Simulation summary

1. Ba2IrH5 [I4mm]: N12-SX theoretical lowest direct bandgap 0.794 eV
2. tetragonal CaTl2SiSe4 [I-42m]: BEEF-vdW theoretical lowest direct bandgap 1.136 eV
3. hexagonal La2LuScO6 [P-6m2]: hybrid DFT (HSE06) theoretical lowest direct bandgap 2.992 eV
4. tetragonal zinc germanium diphosphide [P-4m2], +3% biaxial strain in the (001) plane, other dimensions held: DFT (r2SCAN) theoretical lowest direct bandgap 0.369 eV [measured: unstrained ZnGeP2 (chalcopyrite, I-42d): smallest direct gap = 2.37 eV (298 K)]
5. tetragonal KCuH2 [I-42d]: HSE12+SOC theoretical lowest direct bandgap 4.375 eV, hole effective mass m_h* harmonically averaged over directions 0.674 m₀
6. PNO [P32]: r2SCAN0 theoretical lowest direct bandgap 8.690 eV
7. monoclinic Ag3NbS2TeSe [Cm], -1% biaxial strain in the (001) plane: hybrid DFT (HSE06) theoretical lowest direct bandgap 2.505 eV
8. Al5P2Sb3 [I-4m2]: HSEsol theoretical lowest direct bandgap 1.257 eV, hole effective mass m_h* harmonically averaged over directions 0.248 m₀